First-principles data

| Crystal | Space group | System | Functional | Remark | e²qQ/h (⁹¹Zr) [MHz] | η$_{Q}$ |
|---|---|---|---|---|---|---|
| monoclinic ZrO2 | P21/c | vacancy of O, charge -1, spin 1/2, on the O site with 4 Zr at a mean 2.21 Å, about C1 symmetry, nucleus: Zr with 6 O at 2.03 to 2.32 Å, 3.31 Å from the atom with the most spin | HSE06 hybrid DFT | not checked against measurements; the sign means little, as η is near 1 | -23.8 | 0.92 |